1. purple plague (AuAl2), +2% (001) biaxial strain: SevenNet-l3i5 (machine-learned potential) strain energy 3.683 meV/atom, average in-plane normal stress (+ tensile, − compressive) 1.609 GPa
2. FeAg (P4/mmm): GGA-PBEsol electronic density of states near the Fermi level (within about 0.4 eV) 0.910 states/eV per atom, near-EF spin polarization -66.89 %, maximum local spin moment 2.799 Bohr magnetons